PBEsol run on monoclinic V-Fe-Co compound V₃Fe₂Co₃ in Pm (remark: doubtful) finished: ρ = 8.249 g/cc, mean distance to the closest neighbouring atom = 2.370 Å, length of lattice vector a = 2.469 Å, lattice parameter b = 4.012 Å, lattice parameter c = 9.006 Å, β angle of the conventional unit cell = 95.28 °
r2SCAN run on Rb2SCl4Br2 in I4/mmm finished: elastic constant C13 = 11.53 GPa, elastic constant C33 = 22.08 GPa, elastic constant C44 = 10.89 GPa, Poisson's ratio νH in the Hill approximation = 0.262, polycrystalline longitudinal sound velocity = 2.875 km s⁻¹, shear sound speed (polycrystalline) = 1.633 km s⁻¹
r2SCAN run on rhombohedral chromium tin carbide Cr₂SnC in R3m finished: average volume per atom = 14 A^3/atom
PBEsol run on orthorhombic Mg₃P₂O₈ in Cmce, using the Mg₃V₂O₈ cell parameters finished: electron effective mass m* = 0.41 m0